At the GGA-PBEsol level, cubic AgPb3 in Pm-3m, no. 221 (remark: doubtful: the cell and its end members may not have kept one structure) shows a mixing energy relative to Pb and Ag in the Fm-3m structure of 103.8 meV per atom. At the GGA-PBE level, tetragonal AgPb in P4/mmm, no. 123 (remark: doubtful: the cell and its end members may not have kept one structure) shows a mixing energy relative to Pb and Ag in the Fm-3m structure of 93.32 meV per atom.